Simulation summary

Within r2SCAN on HSE06 geometries, Sc on Si's site next to interstitial F in 4H-SiC [P63mc] (4H polytype, charge +1, spin 1/2, on the quasi-cubic site of Si, about Cs symmetry, nucleus: C with 4 Si at 1.87 to 1.90 Å, 2.75 Å from the atom with the most spin, mean of 2 alike) is found to have an integrated spin magnetization in the atom's Voronoi volume of 0.056 electrons.
Within r2SCAN on HSE06 geometries, Sn on Hf's site next to interstitial Cu in monoclinic HfO2 [P21/c] (charge 0, spin 1/2, about C1 symmetry, nucleus: Hf with 7 O at 2.02 to 2.26 Å, 3.91 Å from the atom with the most spin) (remark: this charge is never the stable one) is found to have an integrated spin magnetization in the atom's Voronoi volume of 0.013 electrons.
Ga on Si's site next to interstitial Mn in diamond cubic Si [Fd-3m] (charge 0, spin 2, about Cs symmetry, nucleus: Ga with 4 Si at 2.34 to 2.47 Å and 1 Mn at 2.49 Å, part of the defect, 2.49 Å from the atom with the most spin) was studied in r2SCAN on HSE06 geometries, where its integrated spin magnetization in the atom's Voronoi volume equals 0.057 electrons.
The oxygen–fluorine complex (O<sub>i</sub>–F<sub>i</sub>) in zinc-blende SiGe (an ordered alloy, charge 0, spin 1/2, about Cs symmetry, nucleus: F with 1 Si at 1.69 Å, part of the defect, 4.48 Å from the atom with the most spin) was studied in r2SCAN on HSE06 geometries (remark: this charge is never the stable one; sensitive to the k-mesh), where its integrated spin magnetization in the atom's Voronoi volume equals 0.010 electrons.
The hydrogen–beryllium complex (H<sub>i</sub>–Be<sub>Al</sub>) in AlN (charge -1, spin 1/2, about Cs symmetry, nucleus: Al with 4 N at 1.90 to 1.92 Å and 1 H at 2.05 Å, 2.05 Å from the atom with the most spin) was studied in DD-PBE0 on HSE06 geometries (remark: this charge is never the stable one), where its integrated spin magnetization in the atom's Voronoi volume equals 0.006 electrons.
Zr on Y's site in cubic Y2O3 [Ia-3] (charge 0, spin 1/2, on the Y site with 6 O at a mean 2.28 Å, about C3 symmetry, nucleus: Y with 6 O at 2.25 to 2.32 Å, 3.5 Å from the atom with the most spin, mean of 3 alike) was studied in r2SCAN on HSE06 geometries, where its integrated spin magnetization in the atom's Voronoi volume equals 0.002 electrons.
The yttrium–yttrium complex (Y<sub>Hf</sub>–Y<sub>Hf</sub>) in zircon-type HfSiO<sub>4</sub> (charge 0, spin 1, about C2h symmetry, nucleus: Y with 8 O at 2.13 to 2.45 Å, part of the defect, 2.35 Å from the atom with the most spin, mean of 2 alike) was studied in DD-PBE0 on HSE06 geometries, where its integrated spin magnetization in the atom's Voronoi volume equals -0.010 electrons.
Lanthanum-site titanium (Ti<sub>La</sub>) in hexagonal La<sub>2</sub>O<sub>3</sub> (charge 0, spin 1/2, about Cs symmetry, nucleus: Ti with 4 O at 1.91 to 2.03 Å, part of the defect and with the most spin) was studied in HSE, where its integrated spin magnetization in the atom's Voronoi volume equals 0.905 electrons, its l = 0 projected spin population in the atom's PAW sphere equals 0.006 electrons, its integrated p spin density inside the atomic PAW sphere equals 0.005 electrons and its d-orbital spin population in the atom's PAW sphere equals 0.859 electrons.
The hafnium–hafnium complex (Hf<sub>Si</sub>–Hf<sub>Si</sub>) in alpha-quartz SiO<sub>2</sub> [P3<sub>2</sub>21, #154] (charge +1, spin 1/2, about C1 symmetry, nucleus: Hf with 6 O at 1.90 to 2.84 Å, part of the defect, 2.14 Å from the atom with the most spin) was studied in DD-PBE0 on HSE06 geometries, where its integrated spin magnetization in the atom's Voronoi volume equals -0.019 electrons.
Within HSE, the fluorine–aluminum complex (F<sub>O</sub>–Al<sub>Zr</sub>) in HfZrO<sub>4</sub> [Pc, #7] (polar orthorhombic phase, Hf and Zr in alternate (001) planes, charge -1, spin 1/2, on the O site with 1 Hf and 2 Zr at a mean 2.11 Å, about C1 symmetry, nucleus: Zr with 7 O at 2.06 to 2.29 Å, 3.49 Å from the atom with the most spin) is found to have an integrated spin magnetization in the atom's Voronoi volume of 0.052 electrons, a l = 0 projected spin population in the atom's PAW sphere of 0.003 electrons and a d-orbital spin population in the atom's PAW sphere of 0.036 electrons.
Within DD-PBE0 on HSE06 geometries, the tantalum–chlorine complex (Ta<sub>Zr</sub>–Cl<sub>O</sub>) in monoclinic ZrO<sub>2</sub> [P2<sub>1</sub>/c, #14] (charge 0, spin 1, on the O site with 3 Zr at a mean 2.09 Å, about C1 symmetry, nucleus: Cl with 1 Ta at 2.36 Å, 2 Zr at 2.44 to 2.61 Å and 3 O at 2.65 to 2.71 Å, part of the defect, 2.36 Å from the atom with the most spin) is found to have an integrated spin magnetization in the atom's Voronoi volume of 0.057 electrons.
The vacancy–antimony complex (Va<sub>Sn</sub>–Sb<sub>Sn</sub>) in rutile SnO<sub>2</sub> (charge -2, spin 1/2, about C1 symmetry, nucleus: Sn with 6 O at 1.94 to 2.10 Å, 4.73 Å from the atom with the most spin) was studied in DD-PBE0 on HSE06 geometries (remark: not fully relaxed), where its integrated spin magnetization in the atom's Voronoi volume equals 0.000 electrons.
The aluminum–aluminum complex (Al<sub>Si</sub>–Al<sub>Si</sub>) in sinoite (Si<sub>2</sub>N<sub>2</sub>O) (charge 0, spin 1, about C1 symmetry, nucleus: Si with 1 O at 1.61 Å and 3 N at 1.71 to 1.73 Å, 1.73 Å from the atom with the most spin) was studied in DD-PBE0 on HSE06 geometries, where its integrated spin magnetization in the atom's Voronoi volume equals 0.004 electrons.
Titanium-site technetium (Tc<sub>Ti</sub>) in rutile TiO<sub>2</sub> (charge +2, spin 1/2, about C2 symmetry, nucleus: Tc with 6 O at 1.74 to 2.12 Å, part of the defect and with the most spin) was studied in r2SCAN on HSE06 geometries, where its integrated spin magnetization in the atom's Voronoi volume equals 0.774 electrons.
Within DD-PBE0 on HSE06 geometries, gallium-site copper (Cu<sub>Ga</sub>) in GaP (charge -1, spin 1/2, about C1 symmetry, nucleus: Cu with 4 P at 2.29 to 2.30 Å, part of the defect and with the most spin) is found to have an integrated spin magnetization in the atom's Voronoi volume of 0.252 electrons.
Within HSE, the germanium–carbon complex (Ge<sub>Al</sub>–C<sub>O</sub>) in corundum (Al<sub>2</sub>O<sub>3</sub>) (charge +1, spin 1, about C1 symmetry, nucleus: Al with 5 O at 1.79 to 1.99 Å and 1 C at 2.19 Å, 2.19 Å from the atom with the most spin) is found to have an integrated spin magnetization in the atom's Voronoi volume of 0.064 electrons, a l = 0 projected spin population in the atom's PAW sphere of 0.005 electrons, an integrated p spin density inside the atomic PAW sphere of 0.018 electrons and a d-orbital spin population in the atom's PAW sphere of 0.015 electrons.